{"compound": "one H2 molecule on free-standing monolayer 1H-MoS2 with two S vacancies, one in each face and as close as they can be", "method": "rev-vdW-DF2 on r2SCAN+rVV10 geometries", "remark": "r2SCAN+rVV10 missed its lab check on the few such cases measured; the molecule can also react with the sheet", "adsorption energy (in its physisorption well, negative if bound) [eV]": -0.069}